{"formula": "monoclinic magnesium molybdate (110)/indium monoselenide (0001) [P6_3/mmc]", "xc": "r2SCAN+rVV10 with HSE06 band edges", "valence band discontinuity ΔEv (positive if higher in MgMoO4) [eV]": -2.18, "conduction band discontinuity ΔEc (positive if higher in MgMoO4) [eV]": 1.82}
{"formula": "hexagonal gallium nitride (10-10) on a rhombohedral alumina (01-12) substrate", "xc": "r2SCAN+rVV10", "work per unit area to separate the interface into two free surfaces [J/m2]": 1.27, "smallest cross-interface atomic separation [angstrom]": 1.93, "dipole potential step across the interface [eV]": 0.285}
{"formula": "WNiP", "sg": "P-62m", "xc": "r²SCAN", "remark": "the crystal is unstable", "energy liberated by reaction with solid Al [eV per Al atom]": 1.87}
{"formula": "OsRe5Ti14ScB18", "sg": "Pm, #6", "xc": "r²SCAN", "total magnetic moment per atom [μ_B/atom]": 0.00}